DFT results

Calculations on zirconium boride (ZrB2) (P6/mmm, #191) (AlB2 structure, sheared on the (10-10) plane in the [-12-10] direction, all other stresses zero) with r2SCAN yield a strain energy at 1.4% shear strain of 1.6 meV atom⁻¹, a strain energy at 3.5% shear strain of 10.2 meV atom⁻¹, a strain energy at 7% shear strain of 40.5 meV atom⁻¹, a strain energy at 10.5% shear strain of 89.7 meV atom⁻¹, a strain energy at 14% shear strain of 154.9 meV atom⁻¹ and a strain energy at 17.5% shear strain of 228.6 meV atom⁻¹.
With r2SCAN with half a core hole, we obtain for an O atom (neighbours Zn at 1.94 Å (which has 4 O), Ga at 2.06 Å (5 O), Zn at 2.12 Å (5 O), In at 2.30 Å (5 O); 3.25 Å from the defect) at an O vacancy (charge 0; the missing O was bonded to 3 In and 1 Zn; nearest metals In at 1.8 Å, Zn at 1.8 Å, In at 2.5 Å, In at 3.1 Å and Zn at 3.6 Å) in amorphous oxide with a metal composition of In:Ga:Zn = 4:2:3 (1 eV smearing, energy calibration from the experimental ZnO peak position) (remark: not checked against measurements; a learned potential made the glass) an O K-edge absorption cross section at the 1st of 2 peaks of 1.26 Mb and an O K-edge XAS intensity at the top of peak 2 of 2 (as a cross section) of 0.62 Mb.
With r2SCAN+rVV10, we obtain for the reaction Ga-O + HF → Ga-F + H-O of one molecule with one Ga-O bond in InGaZnO4 (amorphous) (at one 1.89 Å bond picked for a low product, with the attacked Ga bonded to 5 O, and the leaving O to 2 Ga and 1 Zn at angles of 96° and 149° to the bond, in the product) (remark: a learned potential made the glass; other bonds change too; the molecule falls apart with no barrier; the attacked bond doesn't fully break) a Bader charge on the attacked Ga atom of 2.01 e, a partial charge (Bader) on the leaving O of -1.33 e, a partial charge (Bader) on the molecule's F of -0.80 e and a net atomic charge of the transferred H from Bader analysis of 0.66 e.
Calculations on a C atom (bonded to 3 H and N; one of 4 alike) of intact adsorbed SiMe2(NMe2)2 on bare RuAl(110) (coverage 1.00 per nm²) with r2SCAN ΔSCF on r2SCAN+rVV10 geometries (remark: not checked against measurements; the hole is probably overscreened in this small cell) yield a ΔBE(C 1s) vs. C bonded to 3 H and N in Me2Si(NMe2)2(g) after adding Φ of the adsorbate-free surface of -0.42 eV and a final-state (screening) part of the C 1s shift (relative to C bonded to 3 H and N in gaseous SiMe2(NMe2)2, after adding the adsorbate-free surface's work function) of -2.15 eV.
Calculations on the reaction BuCHCH2 → C6H12(CH3)* (in which the surface's Si-C bond parts, with what it took from the surface in brackets; BuCHCH2 = 1-hexene) on amorphous SiO2 with a methylated surface, used as a model of SiOCH, having 2.8 Si-CH3 and 1.4 OH per square nanometer (surface cell area 1.45 nm², p = 10 Pa) with transition-state theory on ωB97M-V//r2SCAN+rVV10 (remark: r2SCAN+rVV10 missed its lab check on sticking probabilities; one patch of a glass that a learned potential made; the slab may have a lower form; with estimated vibrations) yield a lg(r_net / s⁻¹) per site, competing pathways excluded, T = 150 °C of -38.8, a lg(r_net / s⁻¹) per site, competing pathways excluded, T = 250 °C of -31.7, a lg(r_net / s⁻¹) per site, competing pathways excluded, T = 350 °C of -26.8 and a lg(r_net / s⁻¹) per site, competing pathways excluded, T = 450 °C of -23.2.
Calculations on tricarbonyl(trimethylenemethane)ruthenium adsorbed on a full inhibitor layer of trimethylamine (bound by NMe3 → C3H8N* + ½ H2; 3.2 per nm²), less one molecule per cell, on clean Ru(0001) (1.57 nm² of surface per supercell) with transition-state theory on optB88-vdW//r2SCAN+rVV10 (remark: not checked against measurements; it binds more strongly between the inhibitors; with estimated vibrations) yield an Arrhenius activation energy of molecular desorption at 250 °C of 0.78 eV, a base-10 logarithm of the rate constant for desorption of the intact molecule in s⁻¹ at 150 °C of 8.2, a base-10 logarithm of the rate constant for desorption of the intact molecule in s⁻¹ at 250 °C of 10.0 and a base-10 logarithm of the rate constant for desorption of the intact molecule in s⁻¹ at 350 °C of 11.2.
With HSE06, we obtain for O interstitial in an amorphous In-Ga mixed oxide (In:Ga = 3:1 by moles of metal) (site with a peroxide configuration at q = 0, O–Ga and O–In bonds of 1.96 and 2.20 Å on one O and 1.88 and 2.56 Å on the other, respectively) (remark: a learned potential made the glass; not checked against measurements, and a related check on crystals missed; a single hole may be bound too weakly; one site in one model) a trap depth Ec − Et (0/1−) of 0.27 eV, a trap depth Ec − Et (1−/2−) of 1.06 eV, a trap level Et − Ev (0/1−) of 2.01 eV and a trap level Et − Ev (1−/2−) of 1.21 eV.
Calculations on intermetallic Zr2Ir (I4/mcm, #140) (relaxed using the r2SCAN functional) with LAK (remark: the lattice has imaginary phonons at 295 K in one or more functionals) yield a Fermi velocity averaged over the Fermi surface of 3.44 ×10⁵ m/s.
With rev-vdW-DF2//PBE0-D3(BJ), we obtain for the gas-phase reaction Al(CH3CH(CH3)O)(CH3)2 → Al(CH3CHO)(CH3)2 + CH3 (remark: not checked against measurements) a ΔH_rxn at 298 K of 342.4 kJ mol⁻¹.
With rev-vdW-DF2//r2SCAN+rVV10, we obtain for the etch step *PtCl + *Cl → PtCl2(g) (the Pt is an adatom, and takes Cl from the terrace) on Pt(111) whose terrace holds 0.9 Cl atoms per nm² (periodic surface cell, 1.07 nm² in area) (remark: not checked against measurements; its electronic state is in doubt; the open-shell product is less sure) a ΔEr for forming the separated products of 3.13 eV, a ΔE_des of the gaseous product of 3.05 eV and a ΔE_des of the volatile product from its most stable adsorbed configuration located of 3.32 eV.
Calculations on the band of the bend of OH bonded to Si (mixed with the motion of the slab's own bonds; Si-O stretch of OH bonded to Si; 3 modes per cell) on Si0.5Ge0.5(100), with OH on each dimer's Si and H on its Ge, on alternate sides of the row (computational cell 1.2 nm² in area) with PBEsol (remark: one random arrangement of the alloy) yield an intensity-weighted mean harmonic frequency of 858 cm⁻¹.
With rev-vdW-DF2, we obtain for Ag_5 cluster on hydroxylated α-Al2O3(0001) with 15.3 bridging OH groups per nm² (lowest-energy structure found, unreacted with the surface) (remark: the same calculation in r2SCAN+rVV10 missed its lab check) a −E_form per atom of the adsorbed cluster, relative to isolated adatoms (positive = stable) of 1.07 eV, an adatom detachment energy (one atom, final state an isolated adatom) of 1.17 eV, an E_form per atom (vs. bulk metal) of 1.22 eV, an average energy per atom needed to remove all atoms of the cluster from the surface to vacuum as free atoms of 1.54 eV and a binding energy relative to separate adsorbed clusters of 3 and 2 atoms (positive if bound) of 1.19 eV.